{"compound": "Sn3TaSSe7", "space_group": "P3m1", "system": "Nb replacing Ta (Nb_{Ta}), 1 in 4", "method": "r2SCAN+SOC", "remark": "doubtful: it includes the strain energy of another functional's geometry", "substitution energy [eV]": -0.22}
{"compound": "(010) SnPd2Ca surface", "space_group": "Pmmn", "system": "10.2 Å film", "method": "PBEsol", "surface energy [J/m²]": 1.20}